Computed values

The (112) surface of CsS$_7$W$_3$ [C2] was studied in r²SCAN+rVV10 (remark: may be polar), where its surface energy σ equals 0.78 J/m^2.